DFT results

Within hybrid DFT (HSE06), Al on Ga's site next to Be on Ga's site in wurtzite GaN (P63mc) (charge 0, spin 1/2, about Cs symmetry, nucleus: Be with 3 N at 1.71 Å, part of the defect, 2.68 Å from the atom with the most spin) is found to have an isotropic ⁹Be HFCC a_iso of 1.21 MHz, an axial hyperfine constant (A∥ − a_iso)/2 of the ⁹Be nucleus of -0.54 MHz, a ⁹Be quadrupole coupling constant of 2.10 MHz, an EFG asymmetry (Vxx − Vyy)/Vzz of 0.01, a Voronoi atomic spin population ρ of 0.006 electrons and a net s-electron spin within the atom's projector augmented-wave sphere of -0.001 electrons.

a free-standing (101) film of 10 cation layers cut from rutile (P42/mnm) GeO2 (bare) was studied in r2SCAN+rVV10 (remark: not checked against measurements), where its layer-averaged bond length for cation layer 1 (layer 1 outermost, both faces averaged) equals 1.815 Å, its layer-averaged bond length for cation layer 2 (layer 1 outermost, both faces averaged) equals 1.885 Å, its layer-averaged bond length for cation layer 3 (layer 1 outermost, both faces averaged) equals 1.888 Å, its layer-averaged bond length for cation layer 4 (layer 1 outermost, both faces averaged) equals 1.887 Å and its layer-averaged bond length for cation layer 5 (layer 1 outermost, both faces averaged) equals 1.887 Å.

Within DFT (r2SCAN), C diffusing interstitially in Ta4N5 (I4/m) (on the way C takes a site of N and pushes that atom out, at the highest saddle for diffusion in three dimensions, C next to 2 N) is found to have a C Bader charge of -0.24 e and a QTAIM atomic basin volume of C of 6.7 Å³.

Within hybrid DFT (HSE06), the (S(C) + O(i)) complex in 4H-SiC (4H polytype, charge +1, spin 1/2, on the quasi-cubic site of C, about C1 symmetry, nucleus: C with 3 Si at 1.80 to 1.90 Å, with the most spin) (remark: this charge is never the stable one) is found to have a smallest-magnitude principal value of the ¹³C hyperfine tensor of 16.0 MHz, an A(¹³C) principal value (second largest in magnitude) of 16.5 MHz, a largest-magnitude principal value of the ¹³C hyperfine tensor of 192 MHz and a core spin-polarisation contribution to the ¹³C Fermi contact term of -67.7 MHz.

Within LAK with a full core hole on r2SCAN geometries, an O atom (neighbours Zn at 2.05 Å (which has 4 O), Zn at 2.08 Å (4 O), In at 2.10 Å (5 O), In at 2.16 Å (4 O); 2.46 Å from the defect) at an O vacancy (charge +2; the missing O was bonded to 3 In and 1 Zn; nearest metals In at 2.5 Å, In at 2.6 Å, Zn at 2.7 Å, In at 2.9 Å and In at 3.4 Å) in a-In–Ga–Zn–O with cation ratio In:Ga:Zn = 3:1:1 (1 eV smearing, energy calibration from the experimental ZnO peak position) (remark: such values missed their lab check; a learned potential made the glass) is found to have an oxygen K-edge XAS onset (0.25 Mb cross-section threshold) of 531.66 eV, a spectral centroid Ec of the oxygen K-edge absorption in the range 528 to 548 eV of 538.43 eV, a position of the 1st of 3 absorption peaks at the O K edge of 533.5 eV, an absorption peak position E_peak at the O K edge (peak 2 of 3) of 538.3 eV and a position of the 3rd of 3 oxygen K-edge X-ray absorption peaks of 545.8 eV.

Within LAK with a full core hole on r2SCAN geometries, an O atom (neighbours Zn at 1.92 Å (which has 4 O), Zn at 2.01 Å (4 O), Zn at 2.03 Å (4 O), Zn at 2.18 Å (5 O)) in amorphous In-Zn oxide (In:Zn = 1:5) (defect-free, quenched sample 5, 1 eV broadening, energy scale calibrated to ZnO's measured peak) (remark: such values missed their lab check; a learned potential made the glass) is found to have an oxygen K-edge XAS onset (0.25 Mb cross-section threshold) of 531.46 eV, a spectral centroid Ec of the oxygen K-edge absorption in the range 528 to 548 eV of 538.52 eV, a position of the 1st of 4 absorption peaks at the O K edge of 535.0 eV, an absorption peak position E_peak at the O K edge (peak 2 of 4) of 537.5 eV, a position of the 3rd of 4 oxygen K-edge X-ray absorption peaks of 542.4 eV and a X-ray absorption peak energy Ep (O K edge, 4th of 4 peaks) of 545.5 eV.

the reactant complex of the gas-phase reaction MoO2(acac)2 + cyclo[NHSiH2NHSiH2] → MoO2(cyclo[NSiH2NHSiH2])(acac) + Hacac (singlet; second reactant: a molecular model of a silazane ring of two Si; surface modeled: silicon nitride; Hacac: acetylacetone (enol), acac: acetylacetonate) was studied in ωB97X-D3(BJ), where its length of the Mo–O bond that is cleaved in the reaction equals 2.00 Å, its molybdenum-oxygen bond order from Mayer analysis for the bond that the reaction breaks equals 0.94, its length of the H–N bond that is cleaved in the reaction equals 1.01 Å, its hydrogen-nitrogen bond order from Mayer analysis for the bond that the reaction breaks equals 0.93, its Mo–N separation for the bond created by the reaction equals 3.92 Å and its Mo-N Mayer bond order (bond formed by the reaction) equals 0.00.

Within r2SCAN ΔSCF on r2SCAN+rVV10 geometries, an O atom (bonded to Mo, and to Ga of the surface) of intact adsorbed MoO2Cl2 on pristine β-Ga2O3(010) (coverage = 0.73/nm2) (remark: its lab check passed, but had no case like this; the surface is metastable, as it has a lower form; at best metastable, as a reacted form is lower; less sure, as electrons probably drifted into a level that the hole pulls down) is found to have an O 1s BE (vs. E_vac of the adsorbate-free surface, one-point calibration to experiment) of 536.91 eV, an O 1s CLS relative to the substrate component of 0.57 eV and a relaxation contribution to the O 1s chemical shift with respect to the substrate peak of -0.57 eV.

the transition state for diffusion of F into the Si-terminated tetragonal WSi2(112) surface (the most weakly bound atom of an adsorbed layer of 4.8 F atoms/nm² (4 per cell), with the others left on the surface, between its most stable site on the surface and that up to 2.15 Å deep) was studied in rev-vdW-DF2 (remark: the saddle leads to a state with another adatom moved), where its z(F) − z(top atoms of clean surface) equals -0.70 Å, its nearest F–Si separation equals 1.83 Å, its nearest F–W separation equals 2.25 Å, its nearest-neighbor F–F distance between this atom and the rest of the layer equals 3.39 Å and its net Bader charge of F equals -0.90 e.

Within r2SCAN+rVV10, a Ni adatom on bare TiC(100) is found to have a nearest-neighbor C distance at the lowest-energy site of 2.00 Å, an adsorption height at the most stable site, measured from the clean surface's topmost atom of 1.49 Å, a Bader charge at the most stable site of 0.20 e and an abs(μ_spin) on the adatom (Hirshfeld, lowest site) of 0.46 μ_B.

The point defect Zr(Sn) in Zn2SnO4 (P4_122) (dopant-favourable growth limit, (Δμ_Zr, Δμ_Sn) = (-9.04, -3.41) eV with respect to the elements) was studied in r2SCAN with HSE06 band edges (remark: not checked against measurements), where its formation energy in the 0 charge state with the Fermi level at the valence band maximum equals 0.71 eV and its defect formation energy E^f for a mid-gap Fermi level equals 0.71 eV.

Within r2SCAN ΔSCF on r2SCAN+rVV10 geometries, a C atom (in C5H4F3O2, which has no bond to the surface; bonded to 3 F and C) of reacted trifluoroacetylacetone (enol) (split into C5H4F3O2 (with no bond to the surface) and H (on N)) on β-Si3N4(0001) with 6.0 NH2 and 6.0 NH per nm² (coverage 0.67 per nm²) (remark: not checked against measurements; other products may be lower) is found to have an initial-state part of the C 1s shift (relative to C bonded to 3 F and C in gaseous Htfac) of -1.23 eV.

Lu on Hf's site next to Ta on Hf's site in monoclinic HfO2 (P21/c) (charge +1, spin 1/2, about C1 symmetry, nucleus: Ta with 7 O at 1.91 to 2.21 Å, part of the defect, 3.71 Å from the atom with the most spin) was studied in hybrid DFT (HSE06) (remark: transition-metal guests' couplings missed their lab check; the isotropic part lacks core polarization; in a test radical the isotropic part was over 25% off the all-electron value), where its dipolar hyperfine coupling constant of ¹⁸¹Ta (T in A∥ = a_iso + 2T) equals 0.17 MHz.

the step SiH3CH3* → CH3* + SiH3* on the tetragonal polymorph of MoSi2, (110) facet, Mo/Si-terminated was studied in rev-vdW-DF2 (remark: this method missed its lab check), where its forward activation barrier from the adsorbed reactant equals 1.11 eV and its energy of the activated complex relative to the reactant in the gas phase equals -0.26 eV.

Within RPBE ΔSCF on r2SCAN+rVV10 geometries, a Si atom (bonded to O and 3 C) of intact adsorbed SiMe3(OH) on Ru(0001) with a quarter monolayer of atomic oxygen adsorbed at hcp hollows in a (2×2) arrangement (coverage = 0.99/nm2) (remark: its lab check passed, but had no case like this; the hole is probably overscreened in this small cell) is found to have a Si 2p3/2 BE (vs. EF, one-point calibration to experiment) of 101.14 eV.

Within ωB97M-V/SMD//B3LYP-D4, the aqueous cleavage of the Al-N bond of Al(NH2)2(NH3)-NHAl(NH2)2(NH3) (a cluster model of AlN) by HF2⁻ (3 further explicit waters, etchant at 1 mol/L, a path on which the metal first binds the new group) (remark: this method missed its lab check; the metal has fewer neighbors than in many solids, so may react far more easily than its film; the metal may hold too few waters; ωB97M-V's barriers on metals are below measured ones; forms with a further bridge, which can be much lower, were left out) is found to have a ΔG‡ component at 25 °C from the electronic energy in vacuum of 56.8 kJ/mol, a solvation part of ΔG_act (continuum model, T = 25 °C) of -10.3 kJ/mol, a ZPE contribution to ΔG‡ at 25 °C of -3.5 kJ/mol, a thermal enthalpy correction to ΔG‡ (excluding ZPE) at 25 °C of -0.5 kJ/mol and an activation entropy term −TΔS‡ at 25 °C of 1.2 kJ/mol.

An O atom (bonded to 1 Ga and 3 Zn; 2.79 Å from the defect) at interstitial H (charge -1; as H on metal; nearest metals Zn at 1.6 Å, Zn at 1.8 Å, Zn at 2.6 Å, Ga at 2.9 Å and Ga at 3.4 Å) in a-In–Ga–Zn–O with cation ratio In:Ga:Zn = 1:3:6 was studied in HSE06 on r2SCAN geometries (remark: such values missed their lab check; a learned potential made the glass; usually not the lowest form at this charge; includes a lasting rearrangement of the glass), where its NQCC C_Q for ¹⁷O equals 3.90 MHz.

The reaction Ge-S + H2 → Ge-H + H-S of one molecule with one Ge-S bond in GeS2 in the amorphous state (breaking one 2.25 Å bond, chosen for its low saddle-point energy, between an attacked Ge with 4 S ligands and a leaving S linking 2 Ge at an angle of 104°) was studied in PBE0-D3(BJ) on r2SCAN+rVV10 geometries (remark: barely checked against measurements; a learned potential made the glass; other bonds change too; probably about 0.2 eV too low, to judge by coupled cluster on molecules; the highest of 2 saddles; the molecule is no longer intact at the start; a higher saddle may lie on the way), where its E_act with respect to the molecule's most favorable state next to the bond equals 0.75 eV.

An O atom (bonded to 2 In and 1 Ga; 2.95 Å from the defect) at interstitial H (charge +1; as a hydroxyl; nearest metals In at 2.6 Å, Ga at 2.6 Å, In at 2.7 Å, In at 2.8 Å and In at 3.5 Å) in non-crystalline In-Ga oxide of metal composition In:Ga = 2:1 was studied in DFT (r2SCAN) (remark: such values missed their lab check; a learned potential made the glass), where its NQCC C_Q for ¹⁷O equals 4.83 MHz and its electric-field-gradient (EFG) asymmetry η equals 0.76.

The (C(O) + v(O)) complex in alpha-quartz SiO2 (total magnetization (μB): 1 for q = +1, 2 for q = 0) was studied in DFT (r2SCAN) (remark: the spin is unsure; a lower electronic state was found; one vibration describes it poorly; such values missed their lab check), where its Huang–Rhys factor S for relaxation in charge state +1 from the geometry of charge state 0 equals 56, its energy of the effective phonon mode at charge +1, 1D configuration coordinate for the +1/0 transition equals 33 meV, its Huang–Rhys factor S for relaxation in charge state 0 from the geometry of charge state +1 equals 54 and its energy of the effective phonon mode at charge 0, 1D configuration coordinate for the +1/0 transition equals 48 meV.

Within DD-PBE0 on HSE06 geometries, Al on Si's site next to O on N's site in Si2N2O (Cmc21) (charge +1, spin 1/2, about C1 symmetry, nucleus: Al with 2 O at 1.67 to 1.85 Å and 2 N at 1.78 to 1.90 Å, part of the defect, 1.9 Å from the atom with the most spin) is found to have an aluminum-27 nuclear quadrupole coupling eQV_zz/h of -15.0 MHz and a Voronoi atomic spin population ρ of -0.005 electrons.

An O atom (bonded to 1 In, 2 Ga and 1 Zn; 3.05 Å from the defect) at an O vacancy with one H 3.5 Å away (charge -1; as H on metal; the missing O was bonded to 2 In and 1 Ga; the metals nearest to the vacant site are In at 1.7 Å, In at 1.8 Å, In at 2.1 Å, In at 3.0 Å and In at 3.6 Å) in amorphous In-Ga-Zn oxide (In:Ga:Zn = 4:1:1) was studied in HSE06 on r2SCAN geometries (remark: such values missed their lab check; a learned potential made the glass; it may ionize in a larger cell; metals trap two of the electrons, and in HSE06 such forms are almost never as stable as charge +1), where its NQCC C_Q for ¹⁷O equals 4.81 MHz.

a single Pt adatom on Nb(100) was studied in transition-state theory on r2SCAN+rVV10 (remark: this method missed its lab check on barriers), where its hop frequency per pathway in the easiest direction at 25 °C equals 2.3e-11 s⁻¹, its hop frequency per pathway in the easiest direction at 100 °C equals 9.2e-07 s⁻¹, its hop frequency per pathway in the easiest direction at 250 °C equals 0.17 s⁻¹ and its hop frequency per pathway in the easiest direction at 400 °C equals 140 s⁻¹.

Within DFT (r2SCAN), oxygen vacancy with incorporated hydrogen near the interface between amorphous ZrO2 and the amorphous Al2O3 beneath it (1.8 Å deep in a-ZrO2, measured from interface 1) (remark: one site in one model; a lower structure may be missing; the passivant doesn't stay bonded at the defect; its depth differs with its charge; not checked against measurements) is found to have an Eb (positive if bound) vs. interstitial H 5.8 Å into amorphous ZrO2, EF at the valence band maximum of amorphous ZrO2 of -1.05 eV and an Eb (positive if bound) vs. interstitial H 5.8 Å into amorphous ZrO2, EF at mid-gap of amorphous ZrO2 of -1.05 eV.

Within B3LYP-D4/C-PCM, the intermediate in the aqueous oxidation of the Si-Ge bond of SiH(OH)2-GeH3 (a cluster model of SiGe) by H2O2 with NH3 (3 further explicit waters, etchant at 1 mol/L, its parts already together, multistep oxidation; at this point: adduct) is found to have a Si–Ge_LG distance (LG: leaving group) of 2.424 Å.

vacancy-compensated antipolar Pbca-Hf0.5Zr0.5O2 (6.25 cation% La, 6.25 cation% Gd, 3.12% of O sites vacant) (no applied stress, one SQS realization with cell contents Hf14Zr14La2Gd2O62) was studied in r2SCAN+rVV10, where its cell volume per cation equals 34.57 Å³.

An O atom (bonded to 4 In at 2.15 to 2.28 Å) in non-crystalline In-Zn oxide of metal composition In:Zn = 2:1 (defect-free, melt-quenched sample 7) was studied in LAK on r2SCAN geometries (remark: such values missed their lab check; a learned potential made the glass), where its NQCC C_Q for ¹⁷O equals 2.18 MHz.

Within optB88-vdW//rev-vdW-DF2, the reaction MoO2(acac)2* → MoO2(CH3C(O)CC(CH3)O)(acac)* + H* on Mo(110) precovered with 9.1 NH per nm² (1.75 nm² cell, acac: acetylacetonate) (remark: the same calculation in rev-vdW-DF2 missed its lab check on clean surfaces' barriers; the layer has a lower arrangement that the search missed; the layer rearranges into a higher form than its reference, and a lower one may exist) is found to have a transition-state destabilization relative to the clean surface, both energies referenced to the gas (positive = less stable) of 1.41 eV.

Within optB88-vdW//rev-vdW-DF2, the reaction cyclo[CH(O)CHCH2CH2CHCH]* + O* → cyclo[CH(O)CHCHCH2CHCH]* + OH* on Rh(100) (remark: the same calculation in rev-vdW-DF2 missed its lab check) is found to have an activation barrier with respect to the separately adsorbed reactants of 1.39 eV.

Within ωB97X-D3(BJ), the protonolysis reaction WCl6 + (CH3)3CNH2 → W((CH3)3CNH)Cl5 + HCl in the gas phase is found to have an entropy of activation at 298 K with respect to the free reactants (singlet channel, 1 bar standard state) of -176.2 J/(mol K) and a ΔZPVE from the separated reactants to the singlet TS of 3.6 kJ/mol.

interstitial H near the interface of SiO2 on the polar faces of 4H-SiC (model 3) (5.0 Å into the amorphous SiO2 from interface 1, the Si face, (0001), of 4H-SiC against SiO2, bonded to 1 O at charge +1, bonded to 1 Si at charge -1) was studied in HISS (remark: one site in one model; the same calculation in HSE06 missed its lab check), where its U_eff = E(q+1) + E(q−1) − 2E(q) at q = 0 equals -1.03 eV.

Within LAK on r2SCAN geometries, an O atom (bonded to 2 Ga and 1 Zn; 3.12 Å from the defect) at an O vacancy (charge 0; the missing O was bonded to 1 Ga and 2 Zn; nearest metals Ga at 1.5 Å, Zn at 1.6 Å, Zn at 2.5 Å, Ga at 3.2 Å and Ga at 3.5 Å) in amorphous Ga-Zn oxide (Ga:Zn = 5:1) (remark: such values missed their lab check; a learned potential made the glass) is found to have a NQCC C_Q for ¹⁷O of 4.13 MHz.